First-principles data

compound	symmetry	case	theory	remark	result
ZrO2	P42/nmc	H on O's site	r2SCAN with HSE06 band edges	the host's gap may be too narrow; the carriers probably lie mostly on the host's atoms; this method missed its lab check	transition level above valence band (+3/+1) 3.18 eV; transition level below conduction band (+3/+1) 2.53 eV; transition level above valence band (+1/-1) 5.07 eV; transition level below conduction band (+1/-1) 0.63 eV
surface reaction N₂H₄(ads) → NH₂NH(ads) + H(ads) on the Mo/N-terminated (001) plane of β-Mo₂N	-	-	rev-vdW-DF2	not checked against measurements	reaction energy (each species adsorbed separately) -0.65 eV
H₂O₂ + In(OH)₂(OIn(OH)₂(H₂O))(H₂O) = In(OH)₂(OOH)(H₂O) + In(OH)₃(H₂O) (aqueous, left to right)	-	pure water as a continuum only, non-dissociated solutes at 1 mol/L	PBE0-D3(BJ)/SMD//B3LYP-D4	checked against only a few measurements	Gibbs energy of reaction at 25 °C 47.5 kJ/mol
Al2CuMg	Cmcm	averaged over orientations, single crystal with fully diffuse surfaces	r2SCAN + a Boltzmann size-effect model	not checked against measurements; its bulk resistivity comes from a calculation that missed its lab check	square-wire resistivity at 295 K (5 nm wide) 32.1 μΩ cm; square-wire resistivity at 295 K (10 nm wide) 19.4 μΩ cm; square-wire resistivity at 295 K (20 nm wide) 12.8 μΩ cm; square-wire resistivity at 295 K (50 nm wide) 8.89 μΩ cm
quartz (SiO₂)	#154	defect pair of an As atom occupying a Si lattice site and a Sn atom occupying a Si lattice site, charge +1, atom: As with 4 O at 1.67 to 1.69 Å, part of the defect	PBEsol ΔSCF on r2SCAN geometries	such values missed their lab check	core-level As 3d binding-energy shift (relative to As on Si's site at charge +1) -0.29 eV
BCl* + H* -> HCl* + B* step on the Ru(0001) slab	-	-	RPBE//rev-vdW-DF2	not checked against measurements	reaction energy (each species adsorbed separately) 1.77 eV
second transition state in the aqueous cleavage of the Zr-O bond of Zr(OH)3-OSi(OH)3 (a cluster model of a silicate of Zr) by F⁻	-	3 further explicit waters, etchant at 1 mol/L, a path on which the metal first binds the new group; at this point: 2 H transfers	ωB97M-V/SMD//B3LYP-D4	-	Zr-O Wiberg bond order (bond to the leaving group) 0.35; intrinsic atomic orbital charge on the central Zr 1.75 e; intrinsic atomic orbital charge on the leaving O -0.96 e
the aqueous half-reaction [MoOCl2(H2O)3] + H⁺ + e⁻ ⇌ [MoCl2(OH)(H2O)3]	-	-	ωB97M-V/SMD//B3LYP-D4 with 12 explicit outer waters	the method's mean absolute error on like measurements is 0.19 V	standard reduction potential vs SHE 0.22 V
Al(CH₃)F₂(a) → Al(CH₃)F(a) + F(a) on the Al-terminated (110) face of Al₃Ti	-	-	optB88-vdW//rev-vdW-DF2	this method puts whole depositions too far uphill	reaction energy (each species adsorbed separately) 0.49 eV
reaction Co(CH3CH(CH2)CH3)(tmeda)Cl* + H* → Co(tmeda)Cl* + CH3CH(CH3)CH3* on Al/Co-terminated CoAl(110)	-	tmeda: tetramethylethylenediamine	harmonic transition-state theory on RPBE//rev-vdW-DF2	may include the slab's own magnetism; the barrier may be far too high, as the path may not begin at the reactant's lowest pose; the path may not begin at the reactant's pose; further bonds break past the saddle	log10 of the backward rate constant in s⁻¹ (300 °C, per site at unit coverages) 0.0
the reaction MoO2(acac)2(g) + 1/4 O2(g) → Mo(s) + 7/2 CH3CHO(g) + 3 CO(g)	-	acac: acetylacetonate	CCSD(T) with measured sublimation enthalpies	-	reaction enthalpy at 298 K 3.00 eV
gas-phase reaction SiH3(CH2Ph) → SiH2 + toluene	-	-	transition-state theory on ωB97M-V//PBE0-D3(BJ)	not checked against measurements	log10 of the high-pressure rate constant in s⁻¹ (200 °C) -18.6; log10 of the high-pressure rate constant in s⁻¹ (300 °C) -12.9; log10 of the high-pressure rate constant in s⁻¹ (400 °C) -8.9